harmonic transition-state theory on r2SCAN+rVV10//rev-vdW-DF2 predicts that the reaction acac* + H2O2* → Hacac* + OOH* on Ir(111) (Hacac: acetylacetone (enol), acac: acetylacetonate) (remark: the same calculation in rev-vdW-DF2 missed its lab check on barriers; a lower minimum lies just before the saddle) has a log10 of the forward rate constant in s⁻¹ (200 °C, per site at unit coverages) of 12.3, a log10 of the forward rate constant in s⁻¹ (300 °C, per site at unit coverages) of 12.5 and a log10 of the forward rate constant in s⁻¹ (400 °C, per site at unit coverages) of 12.6.